[HISS] ScSrSb (P4/nmm), Hf_Sc defect, 1 out of 8: density of states within about 0.4 eV of the Fermi level = 0.480 states/eV per atom
[r2SCAN+D3(BJ)] ReMo2S5Te (Cm), Sb_Te defect, 1 out of 4: density of states within about 0.4 eV of the Fermi level = 0.255 states/eV per atom
[DFT-PBEsol] Ti8CN4 (R-3m), Ar_i^× defect, 26-atom host supercell: density of states within about 0.4 eV of the Fermi level = 0.532 states/eV per atom
[r2SCAN+D3(BJ)] ordered Hf0.5Ti0.5Se2 (P2/m), vanadium substituting for Ti, 1 out of 4: density of states within about 0.4 eV of the Fermi level = 0.237 states/eV per atom, spin polarisation near the Fermi level = 42.89 %, net spin moment of the cell = 1.47 μB, largest spin moment on one atom = 1.610 μB